First-principles data

Crystal & Theory & Static k value \\
\hline
layered antiperovskite Li$_7$O$_2$Br$_3$ & DFT (r2SCAN) & 12.2 \\